DFT results

[rev-vdW-DF2] AlH2(hfac) adsorbed on Al/Cu-terminated θ-CuAl2(101), hfac: hexafluoroacetylacetonate: closest Al(ads)–Cu(surf) contact = 2.47 Å, shortest aluminum-aluminum bond from adsorbate to surface = 3.05 Å, closest H(ads)–Cu(surf) contact = 1.60 Å, closest O(ads)–Al(surf) contact = 1.96 Å, closest C(ads)–Al(surf) contact = 2.15 Å, maximum Al–H bond distance in the adsorbate = 1.80 Å